Computed values

rhombohedral As6 Ga1 In6 Sb1 (R3m, #160) | revTPSS (remark: doubtful: it includes the strain energy of another functional's geometry) | enthalpy of formation: -0.17 eV/atom
trigonal As2 Ga1 In1 (P3m1, #156) | DFT-LDA | enthalpy of formation: -0.23 eV/atom
trigonal Hf1 N4 Zr3 (P-3m1, #164), P-3m1-ordered, unlike-pair fraction 12% | RPBE | enthalpy of formation: -1.72 eV/atom
In2Te2S (R3m) | PBE+D3(BJ) | enthalpy of formation: -0.33 eV/atom